Calculated properties

[MS-PBEl] AgY5 [P4/mmm, #123]: density of states within about 0.4 eV of the Fermi energy = 1.480 states/eV per atom
[BEEF-vdW] NiPd5 [P4/mmm, #123]: magnetic moment per atom = 0.42 μB per atom
[r2SCAN+SOC] Sn4AuIr [P4/mmm, #123], (1 0 1) face, 15.0 Å film: calculated band-gap energy = 0.00 eV
[r2SCAN] ZrNbFe2Co2 [Imm2]: density of states within about 0.4 eV of the Fermi energy = 1.021 states/eV per atom, degree of spin polarisation around EF = -10.10 %, max. atomic spin moment ms = 2.241 Bohr magnetons
[AM05] ZrTi2Se6, neutral Ti vacancy in a sheet, 27-atom cell (remark: doubtful): IP = 5.72 eV
[r2SCAN] Rb2PdP2 [Cmcm]: a-axis length = 6.601 angstrom, lattice parameter b = 14.52 angstrom, cell parameter along the c axis = 6.041 angstrom, mass per unit volume = 3.891 g cm⁻³, mean nearest-neighbour distance = 2.733 angstrom, separation of the closest pair of atoms = 2.167 angstrom
[r2SCAN] ZnKB3O6 [P-1, #2]: calculated largest energy gap near the Fermi level = 5.106 eV, calculated E_LUMO − E_HOMO = 5.106 eV
[PBEsol] AlAu2Ca2 [C2/c, #15], (1 0 0) face, 9.8 Å film: E_surf = 0.71 J/m^2
[PBEsol] Ba2Ca2P2O [I4/mmm]: electron band mass = 0.16 m_0
[PBEsol] BiIrTh, (110) slab, about 7 Å thick, with La for the outermost Th: density of states within about 0.2 eV of the Fermi energy = 0.851 states/eV per atom
[r2SCAN] NiCu2Mn [P4/mmm, #123]: volume per atom = 11.9 Å³ per atom
[r2SCAN+D3(BJ)] PtSn3S4Se4 [Pm, #6], O_i^{×}, 24-atom cell: largest host-atom relaxation distance = 0.380 angstrom
[PBEsol+U] ordered Sc0.25In0.25Al0.5N [Pmm2, #25], Pb_Al (site 1 of 2), 1 in 8: calculated E_LUMO − E_HOMO = 0.000 eV
[r2SCAN] SrCa2Ga9 [R-3m]: E_f = -0.37 eV/atom
[r2SCAN] MoW2Nb2 [Fmm2, #42], (0 1 0) face, 6.8 Å film: E_surf = 3.01 J/m^2
[EAM (force field)] Cu3Ni4Ti [I4/mmm, #139], (1 0 0) face, 9.1 Å film: E_surf = 1.67 J/m^2
[optB86b-vdW] Mo3S4 [R-3, #148], Se_S (3-fold site), 1 in 16: calculated largest energy gap near the Fermi level = 0.423 eV, calculated E_LUMO − E_HOMO = 0.000 eV; vs experiment: undoped Mo3S4 (Mo6PbS8 type, R-3): band gap = 0 eV (a metal, no gap)
[PBEsol] GaZnTi, (11-20) slab, about 8 Å thick, with Al for the outermost Ga: density of states within about 0.2 eV of the Fermi energy = 0.738 states/eV per atom
[PBEsol] CoZrC [P-62m, #189]: magnetic moment per atom = 0.21 μB per atom
[HSE06] RbCaH6N3 [C2/c], neutral H vacancy (site 2 of 3), 44-atom cell: calculated E_LUMO − E_HOMO = 2.521 eV, total spin moment per cell = 1 Bohr magnetons, max. atomic spin moment ms = 0.293 Bohr magnetons
[r2SCAN] La4Ag3Cu [P4/mmm], (110) surface, 5.2 Å film: mean nearest-neighbour distance = 2.976 angstrom, distance between the top and bottom atomic planes of the slab = 2.900 angstrom, separation of the closest pair of atoms = 2.850 angstrom
[rVV10] MoNbSSe3 [Pmm2, #25], V_Nb^{×} (next to 6 Se), 24-atom cell (remark: doubtful: the cell, or its vacuum, may be too small for this result): density of states within about 0.4 eV of the Fermi energy = 0.459 states/eV per atom
[SevenNet-l3i5 (machine-learned potential)] CuPd2Hf [Pmmn, #59], Nb_Hf, 1 in 8: energy of substitution = 1.52 eV
[MACE-MPA-0 (machine-learned potential)] Co3Fe2 [R-3m, #166], (10-11) face, 6.4 Å film (remark: not the ground state): E_surf = 2.40 J/m^2
[r2SCAN+SOC] W2Mo7Pt3 [Pm], Ta substituting for W (site 2 of 2), 1 in 4: density of states within about 0.4 eV of the Fermi energy = 0.809 states/eV per atom
[PBEsol] Sc2AuGa3 [P3m1], (11-20) surface, 8.6 Å film: workfunction = 4.36 eV
[mBEEF] Ti2HfO, (100) slab, about 9 Å thick (on the ordered crystal's own axes), with Mo for the outermost Ti: workfunction = 3.97 eV
[HSEsol] Zn2AuCa [Cmcm, #63], (0 0 1) face, 10.2 Å film: calculated band-gap energy = 0.00 eV
[HSE06] ZnGeO3 [Pnma], Pd substituting for Ge, 1 in 8: a-axis length = 5.087 angstrom, lattice parameter b = 7.333 angstrom, cell parameter along the c axis = 5.010 angstrom, ⟨d⟩ from the doped site to its 6 NNs = 1.975 angstrom, atomic volume change ΔΩ/Ω0 = 1.063 %
[HISS] Ga2Pt4HfY [P-6m2, #187], (11-20) face, 10.7 Å film: density of states within about 0.2 eV of the Fermi energy = 0.465 states/eV per atom
[SG4] Sn2Al2GaRhSc3 [Amm2, #38], (0 1 0) face, 12.0 Å film: workfunction = 3.63 eV
[MACE-MPA-0 (machine-learned potential)] Zn2HgSTe2 [Cm, #8]: volume per atom = 28.9 Å³ per atom